DFT results

| Crystal | Case | Functional | Remark | Thermochemical threshold energy at 0 K [eV] |
|---|---|---|---|---|
| gas-phase dissociative ionization e⁻ + BH2Et → BHEt + H⁺ + 2 e⁻ | - | ωB97M-V//ωB97X-D3(BJ) | not checked against measurements | 17.92 |
| gas-phase dissociative ionization e⁻ + Pt(CO)2(CNMe) → Pt(CO)2 + CNMe⁺ + 2 e⁻ | CNMe: methyl isocyanide | r2SCAN-D4//ωB97X-D3(BJ) | not checked against measurements | 12.48 |